{"formula": "wurtzite AlN", "sg": "P63mc, hexagonal", "case": "Ti replacing Al neighboring Hf replacing Al, charge 0, spin 1, about C1 symmetry, nucleus: Al with 4 N at 1.87 to 1.90 Å, 5.32 Å from the atom with the most spin", "xc": "PBEsol on HSE06 geometries", "quadrupole coupling constant C_Q(²⁷Al) [MHz]": -2.83, "atomic spin population (Voronoi partitioning) [electrons]": 0.007}
{"formula": "sapphire (Al2O3)", "case": "Ga replacing Al neighboring C replacing O, charge 0, spin 1, about C1 symmetry, nucleus: Al with 5 O at 1.83 to 2.06 Å and 1 C at 2.08 Å, 2.08 Å from the atom with the most spin", "xc": "PBEsol on HSE06 geometries", "quadrupole coupling constant C_Q(²⁷Al) [MHz]": -4.58, "atomic spin population (Voronoi partitioning) [electrons]": 0.058}